Simulation summary

Crystal, Space group, Theory, ΔH_f [eV per atom]
triclinic GaPS2Se2, "P1, #1", DFT (PBEsol), -0.4